First-principles data

amorphous InGaZnO4, carbon atom occupying a gallium site (C_Ga), site-averaged
functional: hybrid DFT (HSE06)
remark: this method failed its lab check; a learned potential made the glass; only 1 of 6 sites gave a value
(+/0) level relative to the valence band maximum: 3.43 eV
(+/0) level's depth below the conduction band minimum: -0.64 eV
(0/−) level relative to the valence band maximum: 3.01 eV
(0/−) level's depth below the conduction band minimum: -0.23 eV